Computed values

With PBEsol, we obtain for CsBi<sub>2</sub> (Fd-3m) (remark: doubtful) a DOS within ~0.2 eV of E<sub>F</sub> of 0.705 states/eV per atom.
With r²SCAN+D3(BJ)-ATM, we obtain for TaZrCN (P3m1) (+1.2% uniaxial strain along [1-100]) a DOS within ~0.2 eV of E<sub>F</sub> of 0.680 states/eV per atom, an average v<sub>F</sub> of 2.930 10⁵ m/s, a strain energy E<sub>s</sub> of 2.126 meV per atom and a tension-positive uniaxial stress of 4.936 GPa.
Calculations on CuInAsCl (R3m) with PBE+D3(BJ) yield a formation energy from the elements of -0.08 eV atom⁻¹.
Calculations on SnSiO<sub>4</sub> (F-43m) with SevenNet-0+D3(BJ) (machine-learned potential) yield a formation energy from the elements of -2.02 eV atom⁻¹.